DFT results

* Sn2PtS5Se (Cm), +3% biaxial strain in the (100) plane, other dimensions held: HSE06@PBE calculated direct band gap 1.668 eV
* cubic BaZrO3 (Pm-3m), +1% biaxial strain in the (111) plane: PBEsol calculated direct band gap 3.199 eV; vs measured: unstrained BaZrO3 (cubic perovskite, Pm-3m): smallest direct gap = 5.3 eV (Γ-Γ)
* ordered MoSe1.75S0.25, nanosheet, -1% biaxial strain in its plane: GFN1-xTB (tight binding) calculated direct band gap 1.435 eV
* cubic sodium selenoantimonate: HSE06@PBE calculated direct band gap 1.997 eV
* Al5BN6 (P3m1): HSE06 calculated direct band gap 5.537 eV
* ordered Ge0.25Si0.75O2 (C2/m): rSCAN calculated direct band gap 4.847 eV
* AgH4BiO4 (P2/m): PBE0@PBE calculated direct band gap 3.511 eV
* ordered RuGe0.25Si0.75 (R3): r2SCAN calculated direct band gap 0.376 eV
* Ba2SnTiO6 (Fm-3m), -2% uniaxial strain along [110]: PBEsol calculated direct band gap 3.007 eV
* CsCl-type CsI (Pm-3m): TASK calculated direct band gap 6.500 eV; vs measured: band gap = 6.3 eV (B2 (CsCl-type))
* InGaAl2P4 (P3m1): GW (G₀W₀@PBE) calculated direct band gap 1.929 eV
* ScTlS2 (P6_3/mmc): rSCAN calculated direct band gap 1.945 eV
* ordered Mg0.6Zn0.4O (R-3m), -3% biaxial strain in the (0001) plane: LDA calculated direct band gap 2.192 eV
* Ag5FBr4 (I4/mmm), at 6 GPa: PBEsol (remark: doubtful: the gap is so narrow that the bands may be crossed or inverted) calculated direct band gap 0.969 eV
* Sr2SnTiO6 (Pmm2): PBE0+D3(BJ) calculated direct band gap 5.176 eV
* TiGeO4 (Cmmm), +1% biaxial strain in the (100) plane: PBE calculated direct band gap 1.135 eV